V_O + N near the interface of a-HfO2 on a-InGaZn4O7, 2.7 Å into the amorphous InGaZn4O7 from interface 1; HISS (remark: one site in one model; a metastable level in HSE06; the glass itself may hold the carrier; the defect moves or rebonds away from this site; includes a wider rearrangement of the stack; an unsure charge correction; its depth differs with its charge; the same calculation in HSE06 missed its lab check); (+4/+3) charge transition level above the VBM of amorphous InGaZn4O7: 3.00 eV